## gaseous S(NEt2)2, name: bis(diethylamido)sulfur
PBE0-D3(BJ)//ωB97X-D3(BJ) results
remark: not checked against measurements; the ion is at best metastable
adiabatic electron affinity (the anion is in loosely held pieces): -0.31 eV
anion vertical detachment energy (the anion is in loosely held pieces): 1.92 eV

## gaseous Sn(iPr-amd), name: (N,N'-diisopropylacetamidinato)tin
ωB97M-V//ωB97X-D3(BJ) results
remark: not checked against measurements
adiabatic electron affinity: 0.13 eV

## gaseous Hf(iPr)(NMe2)3, name: tris(dimethylamido)(isopropyl)hafnium
r²SCAN-D4//ωB97X-D3(BJ) results
remark: not checked against measurements; the ion is at best metastable
adiabatic electron affinity: -0.48 eV
anion vertical detachment energy: 0.46 eV

## gaseous HfF3(PMe3), name: trifluoro(trimethylphosphine)hafnium
ωB97M-V//ωB97X-D3(BJ) results
remark: not checked against measurements
adiabatic electron affinity (the anion is in loosely held pieces): 0.64 eV

## gaseous CrO(OiPr)2, name: diisopropoxooxochromium
ωB97M-V//ωB97X-D3(BJ) results
remark: not checked against measurements
adiabatic electron affinity: 1.80 eV